First-principles data

compound  symmetry  method  result
SbBr$_5$Cl$_6$  P$\bar{1}$  r2SCAN+rVV10  Sb–Cl nearest-neighbor distance 2.36 angstrom; shortest Br–Br distance 2.38 angstrom
Ni$_4$ZnN  C2/c  r²SCAN  Ni–N nearest-neighbor distance 1.84 angstrom; Ni–Zn nearest-neighbor distance 2.51 angstrom
AgCu$_2$GeS$_4$  I$\bar{4}$2m  r²SCAN  Ge–S nearest-neighbor distance 2.24 angstrom; Cu–S nearest-neighbor distance 2.29 angstrom; Ag–S nearest-neighbor distance 2.50 angstrom
Y3Cu2Ga  P-3m1  r²SCAN  Y–Cu nearest-neighbor distance 2.96 angstrom; Y–Ga nearest-neighbor distance 3.04 angstrom
Al2O3  C2/c  r²SCAN  Al–O nearest-neighbor distance 1.75 angstrom
Rb$_2$PbZr$_3$O$_8$  R3m  r²SCAN  Zr–O nearest-neighbor distance 2.03 angstrom; Pb–O nearest-neighbor distance 2.23 angstrom; Rb–O nearest-neighbor distance 2.69 angstrom
Rb$_2$Y$_2$TeSe$_3$  P3m1  r2SCAN+rVV10  Y–Se nearest-neighbor distance 2.89 angstrom; Y–Te nearest-neighbor distance 3.06 angstrom; Rb–Se nearest-neighbor distance 3.42 angstrom
Cu$_6$GaAl  Pmm2  r²SCAN  shortest Cu–Cu distance 2.56 angstrom; Cu–Al nearest-neighbor distance 2.57 angstrom; Cu–Ga nearest-neighbor distance 2.57 angstrom
Y2Sc2CSb2  I4/mmm  r²SCAN  Sc–C nearest-neighbor distance 2.24 angstrom; Y–C nearest-neighbor distance 2.53 angstrom; Sc–Sb nearest-neighbor distance 3.12 angstrom
V$_6$C$_2$N  P$\bar{3}$m1  r²SCAN  V–N nearest-neighbor distance 1.99 angstrom; V–C nearest-neighbor distance 2.00 angstrom
Pb$_2$TeBr$_2$  P$\bar{3}$m1  r2SCAN+rVV10  Pb–Br nearest-neighbor distance 3.05 angstrom; Pb–Te nearest-neighbor distance 3.25 angstrom
Sr$_3$In$_9$Sn$_2$  Immm  r²SCAN  shortest In–In distance 2.84 angstrom; In–Sn nearest-neighbor distance 3.01 angstrom; Sr–Sn nearest-neighbor distance 3.57 angstrom; Sr–In nearest-neighbor distance 3.59 angstrom
SrCu$_2$In$_3$  Cmcm  r²SCAN  Cu–In nearest-neighbor distance 2.61 angstrom; Sr–In nearest-neighbor distance 3.49 angstrom
RaVSi$_2$O$_7$  I4/mmm  r2SCAN+U  Si–O nearest-neighbor distance 1.61 angstrom; V–O nearest-neighbor distance 1.61 angstrom; Ra–O nearest-neighbor distance 3.01 angstrom
TlV2Cl8  C2/m  r2SCAN+U+rVV10  V–Cl nearest-neighbor distance 2.18 angstrom; Tl–Cl nearest-neighbor distance 3.21 angstrom
UCu$_5$  F$\bar{4}$3m  r²SCAN  shortest Cu–Cu distance 2.45 angstrom; U–Cu nearest-neighbor distance 2.91 angstrom
C7H12Cl3CuNO  P-1  r2SCAN+rVV10  H–O nearest-neighbor distance 0.98 angstrom; N–H nearest-neighbor distance 1.03 angstrom; H–C nearest-neighbor distance 1.08 angstrom; N–C nearest-neighbor distance 1.34 angstrom; shortest C–C distance 1.37 angstrom; Cu–O nearest-neighbor distance 1.97 angstrom
Y$_2$ScZn$_2$  P4/mbm  r²SCAN  shortest Zn–Zn distance 2.83 angstrom; Y–Zn nearest-neighbor distance 2.95 angstrom; Sc–Zn nearest-neighbor distance 3.13 angstrom
Zr$_2$CuAl$_3$  R$\bar{3}$m  r²SCAN  Cu–Al nearest-neighbor distance 2.58 angstrom; Zr–Al nearest-neighbor distance 3.03 angstrom
TiIrPtZn  F$\bar{4}$3m  r²SCAN  Ir–Zn nearest-neighbor distance 2.66 angstrom; Ti–Ir nearest-neighbor distance 2.66 angstrom; Ti–Pt nearest-neighbor distance 2.66 angstrom
Nb3Ir4Ga  P4/mmm  r²SCAN  Ir–Ga nearest-neighbor distance 2.61 angstrom; Nb–Ir nearest-neighbor distance 2.79 angstrom
Zr$_3$PN  Cmcm  r²SCAN  Zr–N nearest-neighbor distance 2.22 angstrom; Zr–P nearest-neighbor distance 2.64 angstrom
MgZr$_2$Pd$_2$  P4$_2$/mnm  r²SCAN  Zr–Pd nearest-neighbor distance 2.74 angstrom; Mg–Pd nearest-neighbor distance 2.98 angstrom
Ag$_3$Se$_2$  Fdd2  r²SCAN  Ag–Se nearest-neighbor distance 2.62 angstrom
ZrCoNiSn  F$\bar{4}$3m  r²SCAN  Co–Sn nearest-neighbor distance 2.72 angstrom; Zr–Co nearest-neighbor distance 2.72 angstrom; Zr–Ni nearest-neighbor distance 2.72 angstrom
Rb$_2$(PF$_6$)Cl  C2/m  r²SCAN  P–F nearest-neighbor distance 1.61 angstrom; Rb–F nearest-neighbor distance 2.97 angstrom; Rb–Cl nearest-neighbor distance 3.41 angstrom
TlAs$_4$O$_6$I  P6/mmm  r2SCAN+rVV10  As–O nearest-neighbor distance 1.81 angstrom; Tl–O nearest-neighbor distance 3.12 angstrom; As–I nearest-neighbor distance 3.62 angstrom
Gd$_2$Ti$_3$Ge$_4$  Pnma  r²SCAN  Ti–Ge nearest-neighbor distance 2.60 angstrom; shortest Ge–Ge distance 2.69 angstrom; Gd–Ge nearest-neighbor distance 2.88 angstrom
Sr$_2$Ir$_2$Si  C2/c  r²SCAN  Ir–Si nearest-neighbor distance 2.43 angstrom; Sr–Ir nearest-neighbor distance 3.09 angstrom
LaRh$_3$SiB  Cmcm  r²SCAN  Rh–B nearest-neighbor distance 2.06 angstrom; Rh–Si nearest-neighbor distance 2.33 angstrom; La–Rh nearest-neighbor distance 2.91 angstrom
CuMn$_3$Cr$_2$(PO$_4$)$_6$  P1  r2SCAN+U  P–O nearest-neighbor distance 1.48 angstrom; Mn–O nearest-neighbor distance 1.82 angstrom; Cu–O nearest-neighbor distance 1.90 angstrom; Cr–O nearest-neighbor distance 1.98 angstrom
Rb3TlZn2F8  P-3m1  r²SCAN  Zn–F nearest-neighbor distance 1.85 angstrom; Rb–F nearest-neighbor distance 2.57 angstrom; Tl–F nearest-neighbor distance 2.61 angstrom